First-principles data

With r2SCAN+rVV10//rev-vdW-DF2, we obtain for the reaction NH3* → NH2* + H* on Ir(111) precovered with 2.9 CH2CHCH2 per nm² (1.03 nm² cell) (remark: not checked against measurements) an energy change of the surface reaction, each species adsorbed on its own of -0.09 eV.
Calculations on the reaction CH4* → CH3* + H* on Rh(100) with RPBE//rev-vdW-DF2 (remark: not checked against measurements) yield an energy change of the surface reaction, each species adsorbed on its own of 0.28 eV.